the reaction (CH3)3CNH2* → (CH3)3CNH* + H* on N/Ti-terminated TiN(100) by rev-vdW-DF2 => N-H distance in the transition state (breaking bond) 1.52 Å, magnitude of the transition state's imaginary frequency (rigid slab) 476 cm-1, net Bader charge on the adsorbate in the transition state -0.15 e, zero-point correction to the forward barrier -0.18 eV